DFT results

With HISS, we obtain for the (100) surface of KAg2VO4 [I-42m] (5.8 Å film) an ionization energy of 6.36 eV.
Calculations on a (11-20) slab of Cs2NaMnH6 [P-3m1, #164] (12.4 Å thick) with r²SCAN yield an ionization energy of 1.72 eV.
Calculations on a (001)-cut slab of zinc tungstate (ZnWO4) (film thickness ca. 8 Å, Miller indices {101} referred to the underlying tetragonal lattice) with HSE yield an ionization energy of 8.20 eV.
Calculations on a (010) slab of bismuth selenoiodide (BiSeI) [Pnma, #62] (4.2 Å thick) with DFT-LDA yield an ionization energy of 6.16 eV. Experimentally, BiSeI (Pnma) has an ionisation energy of 6.3 eV (approximate, BiOI contamination on sample surface).
With HSE, we obtain for a two-dimensional crystal of V2CdBr6 an ionization energy of 6.49 eV.
With HISS, we obtain for a (010) film of TiSiO4 (about 9 Å thick (on the ordered crystal's own axes)) an ionization energy of 9.70 eV.
Calculations on a (001) slab of YAgS2 [C2/m, #12] (12.2 Å thick) with r²SCAN yield an ionization energy of 5.52 eV.
Calculations on a (101) slab of Cu2ZnBr4 [I-42m, #121] (10.0 Å thick) with DFT-LDA yield an ionization energy of 5.58 eV.